Calculated properties

Task: estimate the r²SCAN+rVV10 result for Rb$_{2}$AgHCl$_{6}$ (P2$_{1}$/c, no. 14).
Answer: energy offset between the first and second valence bands 0.00 eV

Task: estimate the r²SCAN+rVV10 result for Tl$_{2}$HfO$_{3}$ (P2$_{1}$/m, no. 11).
Answer: energy offset between the first and second valence bands 0.51 eV

Q: What does r²SCAN give for CsMgRhF6 (Imma)?
A: The energy offset between the first and second valence bands is 0.00 eV.

Task: estimate the r²SCAN result for Sr2ThH8 (Immm).
Answer: energy offset between the first and second valence bands 0.43 eV